At the r2SCAN meta-GGA level, Fe5Co3 (Pmmm) shows an unscreened Drude ħω_p of 6.19 eV, an unscreened plasma energy (minimum over polarisation directions) of 6.08 eV, a lowest plasmon frequency of 6.96 eV, a plasmonic quality factor −ε1/ε2 at 633 nm of 0.02, a solar energy absorption of an opaque layer of 38 % and a light transmittance τv of a 10 nm layer of 23 %.